Simulation summary

[HSE06 hybrid DFT] 4H-SiC, H_i–As_Si pair, 4H polytype, charge +1, spin 1/2, on the quasi-cubic site of Si, about Cs symmetry, nucleus: C with 3 Si at 1.89 to 1.91 Å and 1 As at 1.92 Å, 1.92 Å from the atom with the most spin, mean of 2 alike (remark: this charge is never the stable one): smallest-magnitude principal value of the ¹³C hyperfine tensor = 8.49 MHz, A(¹³C) principal value (second largest in magnitude) = 8.81 MHz, ¹³C hyperfine tensor eigenvalue with the largest absolute value = 27.1 MHz, core-polarization correction to the ¹³C Fermi-contact hyperfine coupling = -5.63 MHz
[HSE06 hybrid DFT] cubic diamond (C), H_i–N_C pair, charge +1, spin 1/2, about C3v symmetry, nucleus: C with 1 H at 1.20 Å and 3 C at 1.48 Å, with the most spin: smallest-magnitude principal value of the ¹³C hyperfine tensor = 14.8 MHz, A(¹³C) principal value (second largest in magnitude) = 14.8 MHz, ¹³C hyperfine tensor eigenvalue with the largest absolute value = 210 MHz, core-polarization correction to the ¹³C Fermi-contact hyperfine coupling = -76.8 MHz